{"compound": "trigonal Ca2NiC2", "space_group": "P-3m1", "method": "PET-OMat-S (machine-learned potential)", "shear modulus (Hill average) [GPa]": 32.56, "Young's modulus (Hill average) [GPa]": 85.38, "Poisson's ratio (Hill average)": 0.311}
{"compound": "Cs2PbBr4", "space_group": "C2/m", "method": "PET-OMAD-S (machine-learned potential)", "shear modulus (Hill average) [GPa]": 7.93, "Young's modulus (Hill average) [GPa]": 20.32, "Poisson's ratio (Hill average)": 0.282, "longitudinal speed of sound in a polycrystal [km/s]": 2.308, "transverse speed of sound in a polycrystal [km/s]": 1.272, "elastic Debye temperature [K]": 125.1}
{"compound": "Hf3TiNi4Si4", "space_group": "P-43m", "method": "MACE-MPA-0 (machine-learned potential)", "shear modulus (Hill average) [GPa]": 76.30, "Young's modulus (Hill average) [GPa]": 197.1, "highest zone-centre vibration of the computed cell [cm⁻¹]": 331.6, "energy of mixing from TiNiSi and HfNiSi in the F-43m structure [meV/atom]": 2.596, "Poisson's ratio (Hill average)": 0.292, "longitudinal speed of sound in a polycrystal [km/s]": 5.605}
{"compound": "monoclinic nickel metasilicate (NiSiO3)", "space_group": "C2/c", "method": "DFT (PBEsol)", "shear modulus (Hill average) [GPa]": 56.14, "Young's modulus (Hill average) [GPa]": 145.2, "largest spin moment on one atom [μB]": 1.625, "Poisson's ratio (Hill average)": 0.293, "longitudinal speed of sound in a polycrystal [km/s]": 6.730, "transverse speed of sound in a polycrystal [km/s]": 3.643}
{"compound": "La2YIrO7", "space_group": "Ama2", "method": "SevenNet-0 (machine-learned potential)", "shear modulus (Hill average) [GPa]": 53.63, "Young's modulus (Hill average) [GPa]": 140.8, "highest zone-centre vibration of the computed cell [cm⁻¹]": 591.6, "Poisson's ratio (Hill average)": 0.313, "longitudinal speed of sound in a polycrystal [km/s]": 5.259, "transverse speed of sound in a polycrystal [km/s]": 2.745}
{"compound": "Sc2BiSe", "space_group": "R-3m", "method": "PET-MAD-S 1.6 (machine-learned potential)", "shear modulus (Hill average) [GPa]": 38.42, "Young's modulus (Hill average) [GPa]": 95.83, "elastic constant C11 [GPa]": 108.4, "elastic constant C12 [GPa]": 29.87, "elastic constant C13 [GPa]": 47.54, "elastic constant C33 [GPa]": 102.3}
{"compound": "triclinic Cd5HgS2Se4", "space_group": "P1", "method": "PET-OMAD-S (machine-learned potential)", "shear modulus (Hill average) [GPa]": 14.18, "Young's modulus (Hill average) [GPa]": 39.06, "highest zone-centre vibration of the computed cell [cm⁻¹]": 267.9, "energy of mixing from Cd3SSe2 and Hg3SSe2 in the Cc structure [meV/atom]": 3.900, "Poisson's ratio (Hill average)": 0.378, "longitudinal speed of sound in a polycrystal [km/s]": 3.514}
{"compound": "Hf2AlN MAX phase", "space_group": "P63/mmc", "method": "PET-OMat-S (machine-learned potential)", "shear modulus (Hill average) [GPa]": 97.98, "Young's modulus (Hill average) [GPa]": 241.8, "elastic constant C11 [GPa]": 277.2, "elastic constant C12 [GPa]": 74.12, "elastic constant C13 [GPa]": 100.0, "elastic constant C33 [GPa]": 258.6}
{"compound": "monoclinic YbHO2", "method": "r2SCAN meta-GGA", "shear modulus (Hill average) [GPa]": 70.66, "Young's modulus (Hill average) [GPa]": 180.0, "Poisson's ratio (Hill average)": 0.274, "longitudinal speed of sound in a polycrystal [km/s]": 5.206, "transverse speed of sound in a polycrystal [km/s]": 2.907, "elastic Debye temperature [K]": 443.8}
{"compound": "monoclinic Sr2ZnAl3", "space_group": "Cm", "method": "PET-OMat-S (machine-learned potential)", "shear modulus (Hill average) [GPa]": 26.57, "Young's modulus (Hill average) [GPa]": 65.08, "Poisson's ratio (Hill average)": 0.225, "longitudinal speed of sound in a polycrystal [km/s]": 4.570, "transverse speed of sound in a polycrystal [km/s]": 2.723, "elastic Debye temperature [K]": 307.6}
{"compound": "GdPd2GaSi2", "space_group": "Cmmm", "method": "PET-OMat-S (machine-learned potential)", "shear modulus (Hill average) [GPa]": 51.32, "Young's modulus (Hill average) [GPa]": 133.6, "highest zone-centre vibration of the computed cell [cm⁻¹]": 347.2, "energy of mixing from GdPd2Ga3 and GdPd2Si3 in the P6/mmm structure [meV/atom]": -14.54, "Poisson's ratio (Hill average)": 0.301, "longitudinal speed of sound in a polycrystal [km/s]": 4.745}
{"compound": "monoclinic InFeTa2O8", "space_group": "Cm", "method": "MACE-MPA-0 (machine-learned potential)", "shear modulus (Hill average) [GPa]": 49.64, "Young's modulus (Hill average) [GPa]": 134.8, "highest zone-centre vibration of the computed cell [cm⁻¹]": 879.0, "energy of mixing from InTaO4 and FeTaO4 in the C2/m structure [meV/atom]": 17.35, "Poisson's ratio (Hill average)": 0.358, "longitudinal speed of sound in a polycrystal [km/s]": 5.870}